DFT results

1. hexagonal YRu₃Si₂ [P6/mmm]: PBEsol (remark: doubtful) density of states within about 0.2 eV of the Fermi level 0.925 states/eV per atom
2. rhombohedral In₂B₃AsSb₄ [R3m]: PBEsol density of states within about 0.2 eV of the Fermi level 0.191 states/eV per atom
3. rhombohedral tantalum diselenide (TaSe₂) [R-3m]: rev-vdW-DF2 density of states within about 0.2 eV of the Fermi level 0.546 states/eV per atom, mean Fermi velocity 5.019 10⁵ m/s
4. CrV2ZnN [P4/mmm], on the lattice of CrFe2ZnN: PBEsol density of states within about 0.2 eV of the Fermi level 1.230 states/eV per atom, shear modulus (Hill average) 85.13 GPa, Young's modulus (Hill average) 235.8 GPa, elastic constant C11 564.8 GPa, elastic constant C12 315.8 GPa, elastic constant C13 221.4 GPa
5. rhombohedral BaNiCu₂ [R3m], (0001)-plane biaxial strain: -2%: HSE06 density of states within about 0.2 eV of the Fermi level 0.382 states/eV per atom, mean Fermi velocity 6.635 10⁵ m/s
6. orthorhombic LaNiO₃ [Imma]: PBEsol density of states within about 0.2 eV of the Fermi level 0.362 states/eV per atom
7. rhombohedral Y₄CuAg₂In [R-3m]: HSE06 density of states within about 0.2 eV of the Fermi level 0.472 states/eV per atom
8. orthorhombic Ta₄Ga₃Al [Pmm2], [001] axis strained uniaxially by +1.5%: v2-sregTM density of states within about 0.2 eV of the Fermi level 0.240 states/eV per atom